First-principles data

rev-vdW-DF2 gives the platinum selenide PtSe (space group R-3m, rhombohedral) a total magnetic moment per atom of 0.00 μB/atom.

r2SCAN+rVV10 gives the copper palladium oxide CuPd₃O₄ (space group Pmna, orthorhombic) a total magnetic moment per atom of 0.00 μB/atom.